Computed values

| compound | symmetry | system | method | lattice constant a [Å] | lattice constant b [Å] | lattice constant c [Å] | mean distance from the doped site to its 3 nearest neighbours [Å] | change in volume per atom [%] |
|---|---|---|---|---|---|---|---|---|
| NbWMo₂S₈ | P1 | P_S defect (site 6 of 8), 1/16 substitution | PBE+D3(BJ) | 3.191 | 5.532 | 12.33 | 2.433 | -0.403 |